Ru5PdAl6 (space group Immm, No. 71) was studied in r2SCAN meta-GGA, where its phonon energy below which half of the resistivity at 77 K lies equals 19 meV.

Within r2SCAN meta-GGA, MoSi2-type Ti2Pd is found to have a phonon energy below which half of the resistivity at 77 K lies of 12 meV.

ordered Hf0.2Zr0.8C (space group I4/mmm, No. 139) was studied in PBEsol + SOC, where its phonon energy below which half of the resistivity at 77 K lies equals 19 meV.

omega-Zr was studied in r2SCAN meta-GGA, where its phonon energy below which half of the resistivity at 77 K lies equals 14 meV.

Within r2SCAN meta-GGA, Zr2NiAs2 (space group P63/mmc, No. 194) is found to have a phonon energy below which half of the resistivity at 77 K lies of 13 meV.

Ta4NiP (space group P4/mcc, No. 124) was studied in PBEsol + SOC, where its phonon energy below which half of the resistivity at 77 K lies equals 14 meV.

Cu2HfIn (space group Fm-3m) was studied in PBEsol + SOC, where its phonon energy below which half of the resistivity at 77 K lies equals 9.6 meV.

Within r2SCAN meta-GGA, CrB-type ScSi (space group Cmcm, No. 63) is found to have a phonon energy below which half of the resistivity at 77 K lies of 23 meV.